CsKBrI in P4mm | PBEsol | conduction-band effective mass 0.36 m0